1. rhombohedral InGaAs2 in R3m, rhombohedral: LDA theoretical energy gap 0.00 eV; vs measured: Ga0.5In0.5As (alloy, F-43m): band gap = 0.81 eV
2. cubic CaPbF6 in Fm-3m, cubic, at 8 GPa: PBEsol εs 7.3
3. trigonal BaBi2O6 in P-31m, trigonal: PBEsol lowest zone-centre optic mode frequency (negative when imaginary) 84.61 cm^-1, direction-averaged optical dielectric constant 4.386, isotropic average of the lattice thermal conductivity tensor at 300 K 3.719 W m-1 K-1, in-plane (⊥ c) lattice thermal conductivity at 300 K 4.354 W m-1 K-1, lattice thermal conductivity κL along c at 300 K 2.448 W m-1 K-1, average lattice thermal conductivity of the isotopically pure crystal at 300 K 3.724 W m-1 K-1
4. CdIn4P4Se in R3m, +1.2% shear strain between [1-100] and [11-20]: PBEsol energy difference ΔE with respect to the unstrained lattice 0.371 meV/atom, shear component of the stress tensor 0.383 GPa
5. Ag2MgGeS2Te2 in Fmm2: PBEsol Debye temperature ΘD from the average sound velocity 191.6 K
6. trigonal HfZr3Ge2N2 in P3m1, trigonal: PBEsol cell volume per atom 15.3 A^3/atom
7. tetragonal NiPdZn2As2 in P-4m2, tetragonal: PBEsol (remark: doubtful: the cell and its end members may not have kept one structure) energy relative to the composition-weighted average of NiZnAs and PdZnAs in their F-43m forms -5.107 meV/atom
8. monoclinic Ba2CdB2O6 in C2/m, monoclinic, +2% uniaxial strain along [010]: PBEsol εs 13.5